## Mg7ZnS6SeTe [Cm]
SevenNet-l3i5+D3(BJ) (machine-learned potential) results
isotropic aggregate V_S: 2.394 km/s
Debye temperature from elastic wave velocities: 280.6 K